According to HSE06-D3(BJ)//r²SCAN+rVV10, the etch step *Hf + *OH + HCl(g) → *Hf-Cl + H2O(g) (HCl turning OH into H2O) on hydroxylated monoclinic HfO2(-111), OH_t = 2.3 nm⁻² and OH_br = 2.3 nm⁻² (t = terminal, br = bridging) (1.31 nm² slab cell) (remark: not checked against measurements; a barrierless path may exist; a lower path may exist; other bonds change too) has a reverse barrier (from the adsorbed products) of 0.90 eV.
At the rev-vdW-DF2//r²SCAN+rVV10 level, the etch step *MoCl3 + *Cl → MoCl4(g) (the Mo is an adatom, and takes Cl from the terrace) on Mo(110) with a terrace Cl coverage of 3.6 nm⁻² (1.12 nm² slab cell) (remark: not checked against measurements; a structure isn't fully relaxed; its electronic state is in doubt) shows a reverse barrier (from the adsorbed products) of 0.45 eV.
According to r²SCAN+rVV10, the etch step *RuO + *Cl → RuOCl(g) (the Ru is an adatom, and takes Cl from the terrace) on Ru(0001) with a terrace Cl coverage of 6.0 nm⁻² (1.01 nm² slab cell) (remark: not checked against measurements; other bonds change too; the product is barely a minimum) has a reverse barrier (from the adsorbed products) of 0.01 eV.
According to HISS, an O vacancy near the interface of orthorhombic Hf0.5Zr0.5O2(100) on amorphous SiO2 (1.8 Å into the orthorhombic Hf0.5Zr0.5O2 from interface 2, total charge +1, reaction: H in the O vacancy → the vacancy + H on a nearby anion) (remark: one path at one site in one model; an end point may not be fully relaxed; may include a change elsewhere in the stack; not checked against measurements) has a reverse barrier of 1.11 eV.
At the r²SCAN+rVV10 level, the reaction CBr4(g) → CBr3* + Br* (dissociative adsorption; CBr3 goes to the P atom and Br to the In atom) at two top atoms that surface each other across a trough (bare In and bare P) on clean InP (110) (in-plane supercell area 1.47 nm²) (remark: this method missed its lab check on barriers; other bonds change too) shows a reverse barrier of 1.89 eV.
According to rev-vdW-DF2//r²SCAN+rVV10, the reaction Ge2H6(g) → GeH3* + GeH3* (dissociative adsorption; GeH3 goes to the Si atom and GeH3 to the Ge atom) at the two atoms of one dimer (bare Si and bare Ge) on pseudomorphic Si0.5Ge0.5(001)-2×1 on the Si lattice (−2.0% strain), with co-adsorbed H on sites surrounding the reaction site (in-plane supercell area 2.36 nm²) (remark: r2SCAN+rVV10 missed its lab check on barriers; a lower path may exist; one random arrangement of the alloy; other bonds change too; the product isn't quite the equation's) has a reverse barrier of 1.04 eV.
According to rev-vdW-DF2//r²SCAN+rVV10, the reaction Si2H6(g) → Si2H5* + H* (dissociative adsorption) at two neighbouring rebonded atoms at a step's foot (bare Si and bare Si) on clean Si(001)-2×1 with rebonded SB steps (4.73 nm² cell) (remark: r2SCAN+rVV10 missed its lab check on barriers; a structure isn't fully relaxed; its electronic state is in doubt; the steps were kept buckled, though a level form with spins is lower in some methods) has a reverse barrier of 1.81 eV.
According to r²SCAN, a Si dangling bond (backed by three C) near the interface of SiO2 on the polar faces of 4H-SiC (0.8 Å into the 4H-SiC from interface 1, the Si face, (0001), of 4H-SiC against SiO2, total charge 0, reaction: Si• + HCl → Si-Cl + H) (remark: one path at one site in one model; the released atom ends up bonded, not free; not checked against measurements) has a reverse barrier of 2.43 eV.